* hcp Ru(10-10) with one adsorbed F atom per cell, cut with its top layer 0.78 Å above the next, 92 Å² surface cell: LAK + Boltzmann transport (remark: the same calculation in r2SCAN missed its lab check) fraction of drift momentum lost in surface scattering, 1 - p (0 if specular) 0.605, excess resistivity × film thickness per surface, thick-film limit, mean over current directions 4.09 μΩ cm nm, thickness-normalised excess resistivity Δρ·d for one surface of a thick film, current in the [1-210] direction 4.96 μΩ cm nm, thickness-normalised excess resistivity Δρ·d for one surface of a thick film, current in the [0001] direction 3.22 μΩ cm nm, defect cross-section for diffuse scattering 13.7 Å², Δ(ρd) at 1 defect/nm², relative to the clean surface 0.93 μΩ cm nm